Calculated properties

compound & symmetry & case & theory & calculated smallest direct gap [eV] \\
\hline
CdPbSSe & #160 & lattice fixed to that of CdHgSSe & PBE+rVV10L & 1.525 \\